Simulation summary

At the rev-vdW-DF2 level, the reaction SiHCl* → SiCl* + H* on Mo(321) (remark: not checked against measurements) shows a reaction energy E_rxn, non-interacting separate adsorbates of -0.51 eV.